Computed values

Compound & Case & Theory & Remark & Thermochemical threshold at 0 K [eV] \\
\hline
dissociative attachment of an electron to an isolated BF3(thf) molecule to give BF2(thf) and an atomic fluorine anion & thf: tetrahydrofuran & ωB97M-V//ωB97X-D3(BJ) & not checked against measurements & 4.19 \\
the gas-phase ion-pair formation e⁻ + Si(NMe2)2(OMe) → Si(NMe2)(OMe)⁺ + NMe2⁻ + e⁻ & - & B2GP-PLYP-D3(BJ)//ωB97X-D3(BJ) & not checked against measurements & 9.36 \\
the gas-phase dissociative ionization e⁻ + CFI → CI + F⁺ + 2 e⁻ & - & CCSD(T)//ωB97X-D3(BJ) & - & 22.19 \\
gas-phase dissociative electron attachment e⁻ + tBu-amd → CH3C(N)NC(CH3)3 + tBu⁻ & parent molecule: the neutral radical of the N,N'-di-tert-butylacetamidinato ligand & B2GP-PLYP-D3(BJ)//ωB97X-D3(BJ) & not checked against measurements & 2.93 \\
electron-induced fragmentation of gas-phase OsI into I⁺, a neutral osmium atom and 2 outgoing electrons & - & PBE0-D3(BJ)//ωB97X-D3(BJ) & not checked against measurements; includes a large, rough spin-orbit shift & 12.94 \\
electron-attachment-induced cleavage of vapor-phase CHCl2I into neutral CCl2I and the atomic hydrogen anion & - & B2GP-PLYP-D3(BJ)//ωB97X-D3(BJ) & not checked against measurements & 3.31 \\
electron-induced fragmentation of gas-phase TaH into H⁺, a neutral tantalum atom and 2 outgoing electrons & - & r2SCAN-D4//ωB97X-D3(BJ) & not checked against measurements; a ground state's spin is unsure; an atom's spin-orbit lowering may be too small & 16.22 \\
gas-phase dissociative ionization e⁻ + Sc(OMe) → Sc⁺ + OCH3 + 2 e⁻ & - & r2SCAN-D4//ωB97X-D3(BJ) & not checked against measurements; an electronic state is unsure & 10.73 \\
dissociative ionization of gas-phase HCS by electron impact to give CH⁺ + S + 2e⁻ & - & ωB97M-V//ωB97X-D3(BJ) & not checked against measurements & 16.70 \\
gas-phase ion-pair formation e⁻ + SiCpH3 → SiH3⁺ + Cp⁻ + e⁻ & - & PBE0-D3(BJ)//ωB97X-D3(BJ) & not checked against measurements & 9.35 \\
gas-phase dissociative electron attachment e⁻ + InH(NMe2) → InH⁻ + NMe2 & - & B2GP-PLYP-D3(BJ)//ωB97X-D3(BJ) & not checked against measurements & 0.87 \\
the gas-phase dissociative electron attachment e⁻ + SiH(OH) → Si(OH) + H⁻ & - & ωB97M-V//ωB97X-D3(BJ) & not checked against measurements & 2.41 \\